Computed values

Calculations on the gas-phase ligand exchange Ti(CH3)2CpCl + Al(CH3)3 → Ti(CH3)3Cp + Al(CH3)2Cl with r²SCAN-D4//ωB97X-D3(BJ) (remark: not checked against measurements; the saddle lies below the separated products) yield a singlet TS enthalpy relative to isolated reactants (T = 298 K) of -28.0 kJ mol⁻¹.
Calculations on the gas-phase reaction MoOCl4 + Si(CH3)(OSiH3)3 → Mo(OSi(OSiH3)3)(CH3)Cl4 (second reactant: a molecular model of a methyl; surface modeled: a low-k organosilicate) with PW6B95-D3(BJ)//ωB97X-D3(BJ) (ωB97X-V for some structures) (remark: not checked against measurements; a lower saddle may exist) yield a singlet TS enthalpy relative to isolated reactants (T = 298 K) of 190.2 kJ mol⁻¹.
With PW6B95-D3(BJ)//ωB97X-D3(BJ), we obtain for the oxidative addition reaction CuI + CH3CH2I → Cu(C2H5)I2 in the gas phase (remark: the same calculation in ωB97M-V missed its lab check on activation energies; backside and radical paths weren't searched) an activation enthalpy at 298 K relative to the separated reactants on the triplet surface of 169.7 kJ mol⁻¹.
Calculations on the gas-phase addition pathway from MoO2Br2 + HCOOH to MoO(HCOO)(OH)Br2 with CCSD(T)//ωB97X-D3(BJ) (remark: not checked against measurements; its basis overbinds saddles with such heavy atoms, so the barrier is probably too low) yield a singlet TS enthalpy relative to isolated reactants (T = 298 K) of 26.0 kJ mol⁻¹.
With r²SCAN-D4//ωB97X-D3(BJ), we obtain for the gas-phase ligand exchange Ti(CH3)2Cp2 + SiH2Cl2 → Ti(CH3)Cp2Cl + SiH2ClCH3 (remark: not checked against measurements; part of the path wasn't followed, so the barrier may be higher) a singlet TS enthalpy relative to isolated reactants (T = 298 K) of 50.1 kJ mol⁻¹.
With r²SCAN-D4//ωB97X-D3(BJ), we obtain for the gas-phase insertion SiH(N(CH3)2)3 + GeH2 → CH3N(CH3)Si(GeH3)(N(CH3)2)N(CH3)CH3 (remark: the same calculation in ωB97M-V missed its lab check on activation energies) a singlet TS enthalpy relative to isolated reactants (T = 298 K) of -66.3 kJ mol⁻¹.
Calculations on gas-phase ligand exchange between HfHCl3 and SiH4 to form HfH2Cl2 and SiH3Cl with r²SCAN-D4//ωB97X-D3(BJ) (remark: not checked against measurements; the saddle lies below the separated products) yield a singlet TS enthalpy relative to isolated reactants (T = 298 K) of 96.3 kJ mol⁻¹.
Calculations on the gas-phase protolysis Al(CH3)(NH2)Cl + NH3 → Al(NH2)2Cl + CH4 with CCSD(T)//ωB97X-D3(BJ) (remark: the same calculation in ωB97M-V missed its lab check on activation energies) yield a singlet TS enthalpy relative to isolated reactants (T = 298 K) of 38.5 kJ mol⁻¹.